Calculations on Ba on Hf's site next to Nb on Hf's site in monoclinic HfO2 (P21/c) (charge 0, spin 1/2, about C1 symmetry, nucleus: Ba with 8 O at 2.41 to 3.27 Å, part of the defect, 4.42 Å from the atom with the most spin) with HSE06 (remark: this charge is never the stable one; the isotropic part lacks core polarization) yield a principal ¹³⁷Ba hyperfine value (smallest in size) of 56.6 MHz, a principal ¹³⁷Ba hyperfine value (middle in size) of 57.0 MHz and a principal ¹³⁷Ba hyperfine value (largest in size) of 139 MHz.